Calculated properties

## K2NbCl4F2 (space group No. 12)
r2SCAN+rVV10 results
max. atomic moment: 0.41 μ_B
spontaneous magnetization: 0.00 T
ferromagnetic stabilization energy relative to the lowest competing magnetic order: -5 meV per magnetic atom